Computed values

formula	case	method	remark	result
gaseous GaMe2Br⁺	doublet, cation of: bromodimethylgallium	ωB97X-D3(BJ)	-	zero-point vibrational energy (ZPVE) 1.935 eV
amorphous Ga2O3	Ga atom (bonded to 4 O; to 5 O without the defect; 3.86 Å from the defect) at an O vacancy (charge 0; the missing O was bonded to 3 Ga; nearest metals Ga at 1.2 Å, Ga at 1.9 Å, Ga at 2.5 Å, Ga at 3.3 Å and Ga at 3.4 Å)	LAK on r2SCAN geometries	such values missed their lab check; a learned potential made the glass; includes a lasting rearrangement of the glass	NQCC C_Q for Ga-71 -26.7 MHz
CHNH* → CH* + NH* step on the Ni-terminated (100) facet of δ-Ni2Si, indexed with b < a < c	-	rev-vdW-DF2	not checked against measurements	ΔE_rxn (species adsorbed separately) 0.44 eV
the aqueous equilibrium [Sn(OH)4(H2O)2] + C2H4O2 ⇌ [Sn(C2H3O2)(OH)3(H2O)2] + H2O	ligand, in any protonation state: acetate	r2SCAN-D4/SMD//B3LYP-D4 with 12 explicit outer waters	not checked against measurements, and ωB97M-V/SMD's mean absolute error on binding constants is 1.8 log units	decimal logarithm of the equilibrium constant K at 25 °C 3.2